1. Ta4W3Al (Pmmm): DFT-r2SCAN unit-cell edge length a 3.283 Å, cell length b 4.503 Å, unit-cell parameter c 9.095 Å, density ρ 16.08 g/cm^3, mean distance to the closest neighbouring atom 2.769 Å